Simulation summary

Cl substituting for Ni at the Σ5 (310)[001] symmetric tilt grain boundary in CsCl-type NiAl, 1.29 solute atoms per nm² by r²SCAN -> min. Cl-Ni interatomic distance, d_min 2.17 Å, min. Cl-Al interatomic distance, d_min 2.37 Å, grain boundary expansion relative to the clean boundary, measured along the boundary normal 0.08 Å